DFT results

Compound & Space group & System & Theory & Remark & ΔEf [eV] \\
\hline
Si3CGe2 & I-4m2, tetragonal & neutral vacancy on the C sublattice, relative to the pure elements, supercell of 30 atoms & PBE & doubtful: it includes the strain energy of another functional's geometry & -0.54 \\